| Compound | Space group | Case | Functional | Remark | Result |
|---|---|---|---|---|---|
| decomposition of HCHO* to CH2* and O* on the Sc/Si-terminated (010) surface of ScSi indexed with c < a < b | - | - | r²SCAN+rVV10//rev-vdW-DF2 | the same calculation in rev-vdW-DF2 missed its lab check | activation energy (Ea) relative to the adsorbed reactant state 1.29 eV; ETS relative to the gas-phase reactant -1.01 eV |
| otherwise Cl-covered Si(001)-2×1 | - | reaction SiH3CH3(g) → SiH3* + CH3* (dissociative adsorption) at the two atoms of one dimer (bare Si and bare Si), 2.36 nm² cell | HSE06-D3(BJ)//r²SCAN+rVV10 | r2SCAN+rVV10 missed its lab check on barriers; a higher saddle may lie on the way | activation energy from the adsorbed state 1.22 eV; barrier height measured from the separated reactants 0.37 eV; reverse barrier 3.03 eV |
| gaseous SiH(OMe)⁺ | - | doublet, cation of: hydrido(methoxo)silicon | ωB97X-D3(BJ) | - | vibrational zero-point energy 1.339 eV; lowest vibrational frequency in the harmonic approximation 80 cm⁻¹; maximum harmonic vibrational wavenumber 3222 cm⁻¹ |
| zircon-type ZrSiO4 | - | C hopping between interstitial positions, path: the lowest for long-range travel along one line, charge +4 | DFT (PBEsol) | a rival form or path lies close; not checked against measurements | migration volume ΔVm = ∂Em/∂P 0.6 Å^3; slope of migration energy vs. tensile biaxial strain in the (001) plane 1 meV/%; lower limit over orientations of the slope of hopping barrier versus tensile strain, uniaxial loading along [100] -83 meV/%; (∂Em/∂ε)_max over orientations, uniaxial stress along [100], tension positive 84 meV/% |
| β-Si3N4 | P63/m | Ge on Si's site next to a vacancy of N, charge 0, spin 1/2, on the N site with 3 Si at a mean 1.73 Å, about Cs symmetry, nucleus: N with 3 Si at 1.72 to 1.73 Å, 1.72 Å from the atom with the most spin, mean of 2 alike | HSE06 hybrid DFT | - | ¹⁴N HFC principal value Aii (lowest in magnitude) 11.3 MHz; ¹⁴N HFC principal value Aii (second largest in magnitude) 11.5 MHz; ¹⁴N HFC tensor principal value of greatest magnitude 18.1 MHz; core contribution to A_iso(¹⁴N) -1.88 MHz |
| HfSiO4 | I41/amd | P on Si's site | G0W0 from r²SCAN + r²SCAN relaxation energies | the host's gap may be too narrow; not converged with the cell's size; not checked against measurements | transition level ε(1+/1-) measured from the VBM 6.23 eV |
| an adlayer of atomic Cl on Mo(110) | - | 1.12 nm² cell | optB88-vdW//rev-vdW-DF2 | - | mean formation energy per adsorbate at 10.7 per nm², against Cl2(g) -2.55 eV; mean formation energy per adsorbate at 11.6 per nm², against Cl2(g) -2.30 eV; mean formation energy per adsorbate at 12.5 per nm², against Cl2(g) -2.13 eV |
| Mg solute atom at a CSL interface of Mo(110) and Ru(0001) | - | substituting on the most compressed Mo site, one solute atom per 1.05 nm², matched at 15:16 surface cells, rotated by 24.7°, Ru strained by 3% and 0.9% | r2SCAN meta-GGA | not checked against measurements; an idealized interface, with no sites tried inside the Ru | energy change on moving the solute from a substitutional site in bulk Mo to the segregation site -0.16 eV |
| adsorbed CH2CNC on Ru(0001) with preadsorbed O at 9.8 atoms/nm² | - | periodic surface cell of 1.02 square nanometres | rev-vdW-DF2 | - | nearest surface Ru distance from adsorbate C 1.99 Å; nearest surface Ru distance from adsorbate N 2.23 Å; longest intra-adsorbate C-N bond length 1.40 Å; intra-adsorbate C–C bond length 1.42 Å; longest intra-adsorbate C-H bond length 1.10 Å |
| cubic indium oxide | - | pair made of N incorporated on the O sublattice and an interstitial H atom, defect charge +1, electron spin 1/2, point symmetry ~C1 | DD-PBE0 on HSE06 geometries | this charge is never the stable one | sum of H atomic spin populations 0.00 electrons; sum of In atomic spin populations -0.01 electrons; sum of N atomic spin populations 0.84 electrons; sum of O atomic spin populations 0.16 electrons |
| amorphous oxide with a metal composition of In:Ga:Zn = 3:2:1 | - | O atom (of a hydroxyl; neighbours In at 2.10 Å (which has 5 O), Zn at 2.17 Å (5 O), In at 2.41 Å (4 O); H at 0.979 Å; 0.98 Å from the defect) at interstitial H (charge -1; as a hydroxyl; nearest metals Zn at 2.3 Å, In at 2.5 Å, Ga at 2.6 Å, In at 2.8 Å and In at 3.4 Å) | LAK ΔSCF on r²SCAN geometries | a learned potential made the glass; it may ionize in a larger cell; metals trap two of the electrons, and in HSE06 such forms are almost never as stable as charge +1; without the cell's charged background, about 0.2 eV higher per unit of positive charge | O 1s XPS binding energy shift vs. the mean over O atoms in the defect-free film 1.21 eV |
| gas-phase dissociation C6H5Br⁺ → C6H4Br (SMILES Brc1[c]cccc1) + H⁺ | - | parent molecule: bromobenzene | ωB97M-V//ωB97X-D3(BJ) | not checked against measurements | 0 K dissociation energy 9.50 eV |
| InGaZnO4 | P2/m | Zn on Ga's site next to interstitial H, Ga and Zn ordered in rows, charge +1, spin 1/2, about C1 symmetry, nucleus: O with 2 Ga at 1.90 to 2.14 Å and 2 Zn at 1.98 to 2.02 Å, 2.62 Å from the atom with the most spin | r²SCAN on HSE06 geometries | in a test radical the isotropic part was over 25% off the all-electron value | ¹⁷O Fermi contact term -9.25 MHz; electron–nuclear dipolar coupling constant T for ¹⁷O (A∥ = A_iso + 2T) -11.2 MHz |
| amorphous oxide with a metal composition of In:Ga:Zn = 2:1:2 | - | O atom (of those within 4 Å) whose 1s level changes most at an O vacancy (charge 0) | r²SCAN with a full core hole | such values missed their lab check; a learned potential made the glass; some sites may ionize in a larger cell | mean shift of the O K-edge absorption onset relative to the same atom in the defect-free structure (16 sites) -0.28 eV; defect-induced shift of the O K-edge XAS onset for the same atom (lowest of 16 sites) -1.26 eV; defect-induced shift of the O K-edge XAS onset for the same atom (highest of 16 sites) 0.33 eV; standard deviation (1σ) of the O K-edge absorption onset shift over 16 sites 0.35 eV; E_onset(defect) − E_onset(defect-free) for the O K edge of the same atom, averaged over the 4 sites bound to 2 Ga and 1 Zn -0.28 eV; E_onset(defect) − E_onset(defect-free) for the O K edge of the same atom, averaged over the 4 sites bound to 2 In and 2 Zn 0.00 eV |
| single Al atom on freestanding graphene with a four-atom vacancy (one C atom and its three neighbours missing) | - | where the atom settles on the sheet | r²SCAN+rVV10 | this method missed its lab check | vertical distance from the sheet midplane 2.07 Å |
| SiO2(0001) (α-quartz, 9.7 geminal SiOH/nm²) | - | ordered monolayer of the silanetriol C2H8O3Si (O-H* + R-Si(OH)3 → O-Si(OH)2R* + H2O, R = ethyl), 4.87 molecules/nm², 1 per cell | rev-vdW-DF2 | this kind of calculation missed its lab check; the silanes aren't cross-linked | coating thickness t (highest atom of the surface before coating to highest atom of the monolayer, H ignored) 4.5 Å |